Within r2SCAN+rVV10 on rev-vdW-DF2 geometries, an ordered monolayer of the alkyne C8H6 (R-C≡CH → RCC* + ½ H2, R = phenyl) on pristine Rh(111) (3.22 molecules/nm², 1 per cell) (remark: not checked against measurements) is found to have a reaction energy per molecule (from the uncoated surface and the gas, negative if favourable) of -2.62 eV and a work function of the uncoated surface of 5.25 eV.

Sb$_{\mathrm{Zn}}$ in cubic ordered Mg$_{0.125}$Zn$_{0.875}$Se [F-43m, cubic] (ordered alloy, Wyckoff position 4b, coordinated by 4 Se at an average distance of 2.47 Å) was studied in r2SCAN with HSE06 band edges (remark: a charge may not be stable; the host's gap may be too narrow), where its transition level above valence band (0/-1) equals 2.41 eV and its transition level below conduction band (0/-1) equals 0.08 eV.

Within r2SCAN on r2SCAN+rVV10 geometries, a Ga atom (in a molecule with no bond to the surface; bonded to 2 C) of intact adsorbed GaMe3 on clean (10-10) surface of β-Si$_{3}$N$_{4}$ (θ = 0.76 nm⁻²) (remark: partly dissociated, with a bond stretched by over 18%; at best metastable, as a reacted form is lower) is found to have a Bader charge of Ga (ground state) of 1.21 e.

The N$_{\mathrm{i}}$–Sn$_{\mathrm{Si}}$ complex in diamond cubic silicon [Fd-3m, cubic] (spin state with total moment 0 μB for defect charge +1 and 1 μB for defect charge 0) was studied in r2SCAN meta-GGA (remark: this method missed its lab check), where its transition level above valence band (+1/0) equals 0.36 eV and its transition level below conduction band (+1/0) equals 0.41 eV.

Within harmonic transition-state theory on r2SCAN+rVV10//rev-vdW-DF2, the reaction CoCp(CO)2* → Co(cyclo[CCHCHCHCH])(CO)2* + H* on Co/Si-terminated CoSi(100) precovered with 14.1 Si per nm² (1.56 nm² of surface per periodic cell) (remark: the same calculation in rev-vdW-DF2 missed its lab check on clean surfaces' barriers; the surface itself rearranges; the barrier may be too high, as the path starts above the reactants' lowest state; the slab's lower magnetic state isn't used; may be too fast, as any rise to the separated fragments isn't counted) is found to have a log10 of the forward rate constant in s⁻¹ (200 °C) of 0.0, a log10 of the forward rate constant in s⁻¹ (300 °C) of 2.5 and a log10 of the forward rate constant in s⁻¹ (400 °C) of 4.3.

Co$_{\mathrm{Sn}}$ in rutile stannic oxide (charge 0, spin 1/2, about D2h symmetry, nucleus: Sn with 6 O at 2.06 to 2.09 Å, 3.68 Å from the atom with the most spin, mean of 4 alike) was studied in DD-PBE0 on HSE06 geometries (remark: the isotropic part lacks core polarization), where its isotropic ¹¹⁹Sn hyperfine coupling a equals -44.8 MHz and its axial ¹¹⁹Sn hyperfine coupling b (A∥ = a + 2b) equals -0.28 MHz.

Within binary-encounter-Bethe (BEB) theory on G0W0 levels//ωB97X-D3(BJ), gaseous TiBr2 (name: titanium dibromide) (remark: not checked against measurements) is found to have a total electron-impact ionization cross section at 10 eV of 0.0883 Å², a total electron-impact ionization cross section at 12 eV of 0.896 Å², a total electron-impact ionization cross section at 15 eV of 3.35 Å², a total electron-impact ionization cross section at 20 eV of 6.57 Å², a total electron-impact ionization cross section at 30 eV of 10.2 Å² and a total electron-impact ionization cross section at 50 eV of 12.5 Å².

Within HSE06 hybrid DFT, As on N's site next to Li on Ga's site in wurtzite GaN [P63mc] (charge +1, spin 1/2, about C1 symmetry, nucleus: N with 3 Ga at 1.89 to 1.91 Å and 1 Li at 1.93 Å, 2.84 Å from the atom with the most spin) (remark: a lower, rearranged state exists) is found to have an isotropic ¹⁴N hyperfine coupling a of 15.8 MHz, an axial ¹⁴N hyperfine coupling b (A∥ = a + 2b) of 4.84 MHz, a quadrupole coupling eQVzz/h of ¹⁴N of -1.43 MHz, a field-gradient asymmetry η of 0.23, a net spin on the atom (in its Voronoi cell) of 0.095 electrons and a net s spin on the atom (in its PAW sphere) of 0.006 electrons.

Within HSE06-D3(BJ)//r2SCAN+rVV10, the etch step CF3I(g) → CF3 (on 1 O and 1 Ti) + I (on 1 Ti) (CF3I breaking its C-I bond) on anatase TiO$_{2}$ (101) surface without adsorbates (computational cell spanning 1.16 nm² in the surface plane) (remark: not checked against measurements) is found to have an activation barrier (from the adsorbed state) of 2.37 eV, a transition-state energy (relative to the separated reactants) of 1.74 eV, a reverse barrier of 3.16 eV and an overall barrier (largest rise from any state to a later one) of 2.37 eV.

Within LAK on r2SCAN geometries, a Zn atom (bonded to 4 O; 3.52 Å from the defect) at an O vacancy (charge 0; the missing O was bonded to 1 In and 2 Ga; nearest metals In at 1.6 Å, Ga at 1.7 Å, Ga at 2.2 Å, Zn at 3.4 Å and Zn at 3.5 Å) in non-crystalline In–Ga–Zn oxide with [In]:[Ga]:[Zn] = 2:1:1 (remark: such values missed their lab check; a learned potential made the glass) is found to have a quadrupole coupling C_Q of ⁶⁷Zn of 24.9 MHz.

The reaction AlMe3 → AlMe2* + Me* (dissociative adsorption) on clean α-quartz SiO$_{2}$(0001) with its dangling bonds closed by Si-O-Si linkages (calculated in a cell of 1.44 square nanometers) was studied in r2SCAN+rVV10 (remark: this method missed its lab check on barriers; may be largely strain), where its activation barrier (from the adsorbed state) equals 2.11 eV, its transition-state energy (relative to the separated reactants) equals 1.54 eV and its overall barrier (largest rise from any state to a later one) equals 2.11 eV.

The P$_{\mathrm{Si}}$–As$_{\mathrm{Si}}$ complex in 4H-silicon carbide (ground-state configuration in each charge state) was studied in r2SCAN meta-GGA (remark: the pair may not be bound; not checked against measurements), where its relaxation volume (charge +2, Fermi level at the valence band top) equals -0.1 Å³, its relaxation volume (charge +2, Fermi level at the conduction band bottom) equals 0.6 Å³, its slope of the formation energy with tensile biaxial strain in the (001) plane (charge +2, Fermi level at the valence band top) equals -64 meV/%, its slope of the formation energy with tensile strain under uniaxial stress along [100] (charge +2, Fermi level at the valence band top, minimum over orientations) equals -27 meV/% and its slope of the formation energy with tensile strain under uniaxial stress along [100] (charge +2, Fermi level at the valence band top, maximum over orientations) equals -24 meV/%.

Within PBE0-D3(BJ) on r2SCAN+rVV10 geometries, the reaction P=O + H2 → P(H)-OH of one molecule with one P=O bond in phosphosilicate glass with one P to eight Si (modelled as Si32P4O74) (mean over 3 typical bonds) (remark: the same calculation in r2SCAN+rVV10 missed its lab check on reaction energies; the glass is a bond-switching model) is found to have a reaction energy (from the free gas and the empty glass, negative if favourable) of 0.57 eV.

Within r2SCAN+rVV10, the band of the antisymmetric N-H stretch of weakly hydrogen-bonded NH2 bonded to two Hf (one mode per cell) at the reacting site after the step N-H* + MoO2Cl2 → N-MoO2Cl* + HCl on aminated monoclinic HfO$_{2}$(001) covered with bridging NH$_{2}$ (3.8 per nm²) and bridging OH (3.8 per nm²) (cell covering 1.1 square nanometres) (remark: such values missed their lab check in r2SCAN+rVV10; the product may have lower forms; rough for a hydrogen-bonded group) is found to have an anharmonic wavenumber (Morse estimate) of 3364 cm-1.

Within r2SCAN molecular dynamics, a recoiling O atom in InGaZnO4 (layered, Ga/Zn-ordered structure, axes b < a < c, bonded to 1 Ga and 3 In, 182-atom cell at 0 K, kicked along [-0.05 1 0.05], 39° from pointing at a bonded neighbour, on a line that passes 0.5 Å from the O atom 3.3 Å ahead, one trajectory after a recoil of 15.7 eV) (remark: may be off, as a trajectory didn't conserve energy well; may depend on the k-points and the cell's size) is found to have a potential energy over the perfect crystal's (at 27.9 fs) of 9.45 eV, a potential energy over the perfect crystal's (at 41.22 fs) of 11.22 eV, a potential energy over the perfect crystal's (at 64.1 fs) of 9.47 eV, a potential energy over the perfect crystal's (at 94.28 fs) of 11.50 eV, a potential energy over the perfect crystal's (at 139.28 fs) of 10.57 eV and a potential energy over the perfect crystal's (at 209.83 fs) of 9.99 eV.

Within r2SCAN+rVV10, Hf$_{0.5}$Zr$_{0.5}$O$_{2}$ with the monoclinic P21/c structure and dual cation substitution by Al (12.5%) and Mo (6.25%) (zero pressure, one Hf$_{13}$Zr$_{13}$Al$_{4}$Mo$_{2}$O$_{64}$ SQS) (remark: not checked against measurements) is found to have a shortest edge of the pseudocubic cell of 5.071 Å, a middle edge of the pseudocubic cell of 5.088 Å and a longest edge of the pseudocubic cell of 5.320 Å.